hybrid DFT (HSE06) predicts that a Si dangling bond (backed by three O) with added S near the interface of SiO2 on Si0.75Ge0.25(001) strained to Si (z = 3.6 Å into amorphous SiO2, with z = 0 at interface 2) (remark: one site in one model; this method missed its lab check) has an isotropic S-33 hyperfine coupling constant of the atom with the largest spin density, charge state 0 of 8.3 MHz.

hybrid DFT (HSE06) gives O vacancy with added S near the amorphous SiO2/amorphous InGaZnO4 interface (z = 0.3 Å into amorphous SiO2, with z = 0 at interface 1) (remark: one site in one model; the passivant doesn't stay bonded at the defect; its depth differs with its charge; this method missed its lab check) an isotropic S-33 hyperfine coupling constant of the atom with the largest spin density, charge state +5 of 41.0 MHz.